DFT results

Crystal, System, Functional, Remark, Result
"clean c-TaN(100), distorted", "reaction MoCl5 → MoCl4* + Cl* at a full inhibitor layer of butylphosphonic acid (bound by BuPO3H2 → PC4H10O3* + ½ H2; 5.2 per nm²), 1.54 nm² cell", optB88-vdW//r²SCAN+rVV10, "not checked against measurements; a structure isn't fully relaxed; from a constrained structure, not a true saddle; the ideal slab's distortion is peculiar to this cell", "saddle-point energy relative to the isolated reactants 3.67 eV; transition-state destabilization by the inhibitor (positive if raised), inhibited minus uninhibited surface at their respective best sites 10.41 eV"
clean Ru(0001), "reaction HfCp2Me2 → C12H15Hf* + H* (by C-H scission; HfCp2Me2 = bis(cyclopentadienyl)dimethylhafnium) at a full inhibitor layer of butanethiol (bound by BuSH → C4H9S* + ½ H2; 5.7 per nm²), 1.57 nm² cell", optB88-vdW//r²SCAN+rVV10, "not checked against measurements; from a constrained structure, not a true saddle; the inhibitors move aside, over an unknown barrier", "saddle-point energy relative to the isolated reactants 5.00 eV; activation barrier relative to the adsorbed state 5.73 eV; transition-state destabilization by the inhibitor (positive if raised), inhibited minus uninhibited surface at their respective best sites 5.96 eV"
low-cristobalite SiO2(101) carrying 4.9 single (non-geminal) silanols per nm², "reaction O-H* + Ru(tmm)(CO)3 → O-Ru(CO)3(tmm·H)* (Ru(tmm)(CO)3 = tricarbonyl(trimethylenemethane)ruthenium) at a full inhibitor layer of (dimethylamino)trimethylsilane (bound by SiMe3(NMe2) + H* → SiC3H9* + C2H7N; 2.5 per nm²), 1.63 nm² cell", r²SCAN+rVV10, "not checked against measurements; from a constrained structure, not a true saddle", "saddle-point energy relative to the isolated reactants 1.67 eV; activation barrier relative to the adsorbed state 2.15 eV; transition-state destabilization by the inhibitor (positive if raised), inhibited minus uninhibited surface at their respective best sites 1.17 eV"
a-HfO2 (6.7 OH/nm²), "reaction [C6H5N]H* + ZnEt2 → [C6H5N]ZnEt* + C2H6 (ZnEt2 = diethylzinc) at a full inhibitor layer of aniline (bound by aniline + OH* → C6H6N* + H2O; 4.2 per nm²), 1.19 nm² cell", ωB97M-V//r²SCAN+rVV10, not checked against measurements; one patch of a glass that a learned potential made, saddle-point energy relative to the isolated reactants 1.23 eV; activation barrier relative to the adsorbed state 1.91 eV; energy of the adsorbed products relative to the separated reactants -0.47 eV; reaction energy from the separated reactants to the separated products -0.46 eV
bare Cu(110), "reaction [C5H14NSi]* + HfCl4 → Cl* + [C5H14NSi]HfCl3* at a full inhibitor layer of (dimethylamino)trimethylsilane (bound by SiMe3(NMe2) → SiC5H14N* + ½ H2; 1.9 per nm²), 1.08 nm² cell", r²SCAN+rVV10, "not checked against measurements; from a constrained structure, not a true saddle; the top may be a constrained point on the way into the layer", saddle-point energy relative to the isolated reactants -0.59 eV
clean W(110), "reaction AlEt3 → AlEt2* + Et* (AlEt3 = triethylaluminium) at a full inhibitor layer of aniline (bound by aniline → C6H6N* + ½ H2; 2.7 per nm²), 1.48 nm² cell", r²SCAN+rVV10, not checked against measurements; an unconfirmed saddle, "saddle-point energy relative to the isolated reactants 0.91 eV; activation barrier relative to the adsorbed state 2.33 eV; transition-state destabilization by the inhibitor (positive if raised), inhibited minus uninhibited surface at their respective best sites 3.63 eV"
bare Mo(110), "reaction AlCl3 → AlCl3* (between the inhibitors) at a full inhibitor layer of butanethiol (bound by BuSH → C4H9S* + ½ H2; 5.9 per nm²), less one molecule per cell,, 1.54 nm² cell", rev-vdW-DF2//r²SCAN+rVV10, not checked against measurements; the top may be a constrained point on the way into the layer, saddle-point energy relative to the isolated reactants 0.09 eV; activation barrier relative to the adsorbed state 0.58 eV
clean TiN (100) facet, "reaction ZrCp(NMe2)3 → Zr(C5H5)(NMe2)2* + NMe2* (ZrCp(NMe2)3 = (cyclopentadienyl)tris(dimethylamido)zirconium) at a full inhibitor layer of aniline (bound by aniline → C6H6N* + ½ H2; 4.5 per nm²), 1.78 nm² cell", r²SCAN+rVV10, "not checked against measurements; from a constrained structure, not a true saddle; the inhibitors move aside, over an unknown barrier", "saddle-point energy relative to the isolated reactants 4.17 eV; transition-state destabilization by the inhibitor (positive if raised), inhibited minus uninhibited surface at their respective best sites 5.81 eV"
rutile SnO2(110) terminated by 4.7 terminal and 4.7 bridging OH groups per nm², "reaction O-H* + Ru(tmm)(CO)3 → O-Ru(CO)3(tmm·H)* (Ru(tmm)(CO)3 = tricarbonyl(trimethylenemethane)ruthenium) at a full inhibitor layer of (dimethylamino)trimethylsilane (bound by SiMe3(NMe2) + H* → SiC3H9* + C2H7N; 2.3 per nm²), 1.29 nm² cell", optB88-vdW//r²SCAN+rVV10, "not checked against measurements; from a constrained structure, not a true saddle; other bonds change too; sensitive to the slab's thickness", "saddle-point energy relative to the isolated reactants 3.04 eV; activation barrier relative to the adsorbed state 3.55 eV; transition-state destabilization by the inhibitor (positive if raised), inhibited minus uninhibited surface at their respective best sites 2.52 eV"
a-Al2O3 (7.2 OH/nm²), "reaction Si2H6 → SiH2(SiH3)* + H* (with one of the surface's OH pulled off it and onto the Si, so that the unit has no bond to the surface), 1.11 nm² cell", optB88-vdW//r²SCAN+rVV10, r2SCAN+rVV10 missed its lab check on barriers; a lower path may exist; one patch of a glass that a learned potential made; the saddle may be that of another motion; the slab has a lower form, saddle-point energy relative to the isolated reactants 0.79 eV
a-MoO3 with 4.1 OH/nm² (Mo native oxide model), "reaction Ru(EtCp)2 → C14H17Ru* + H* (by C-H scission; Ru(EtCp)2 = bis(ethylcyclopentadienyl)ruthenium) at a full inhibitor layer of pyridine (bound by pyridine → C5H4N* + H*; 2.0 per nm²), less one molecule per cell,, 1.46 nm² cell", optB88-vdW//r²SCAN+rVV10, not checked against measurements; an unconfirmed saddle; its electronic state is in doubt; one patch of a glass that a learned potential made, "saddle-point energy relative to the isolated reactants 1.14 eV; activation barrier relative to the adsorbed state 2.32 eV; transition-state destabilization by the inhibitor (positive if raised), inhibited minus uninhibited surface at their respective best sites 1.27 eV"
hydroxylated (0001) surface of hexagonal La2O3 with 10.0 OH groups per nm², "reaction O-H* + Ru(EtCp)2 → O-Ru(EtCp)* + EtCpH (Ru(EtCp)2 = bis(ethylcyclopentadienyl)ruthenium) at a full inhibitor layer of butanethiol (bound by BuSH + OH* → C4H9S* + H2O; 5.8 per nm²), 1.20 nm² cell", optB88-vdW//r²SCAN+rVV10, "not checked against measurements; from a constrained structure, not a true saddle; the slab has a lower form; the surface has many forms, and lower ones may exist", "saddle-point energy relative to the isolated reactants 11.97 eV; transition-state destabilization by the inhibitor (positive if raised), inhibited minus uninhibited surface at their respective best sites 10.89 eV"
"wz-CoO(0001) with 5.7 bridging OH nm⁻², as a model of the native oxide on cobalt", "reaction Ru(tmm)(CO)3 → C7H5O3Ru* + H* (by C-H scission; Ru(tmm)(CO)3 = tricarbonyl(trimethylenemethane)ruthenium) at a full inhibitor layer of ethanol (bound by EtOH + OH* → C2H5O* + H2O; 5.7 per nm²), 1.40 nm² cell", rev-vdW-DF2//r²SCAN+rVV10, "not checked against measurements; an unconfirmed saddle; the inhibitors move aside, over an unknown barrier; this method nearly closes the oxide's gap", "saddle-point energy relative to the isolated reactants 2.58 eV; activation barrier relative to the adsorbed state 2.89 eV; transition-state destabilization by the inhibitor (positive if raised), inhibited minus uninhibited surface at their respective best sites 2.25 eV"
clean Co(0001), "reaction Hf(NMe2)4 → C8H23HfN4* + H* (by C-H scission; Hf(NMe2)4 = tetrakis(dimethylamido)hafnium) at a full inhibitor layer of butanal (bound by butanal → C4H7O* + ½ H2; 6.1 per nm²), 1.47 nm² cell", rev-vdW-DF2//r²SCAN+rVV10, "not checked against measurements; a structure isn't fully relaxed; from a constrained structure, not a true saddle; the inhibitors move aside, over an unknown barrier", saddle-point energy relative to the isolated reactants 4.88 eV; activation barrier relative to the adsorbed state 5.39 eV